We ran r2SCAN on β-Ge3N4 (space group P63/m) and found that its average volume per atom is 12 Å^3/atom.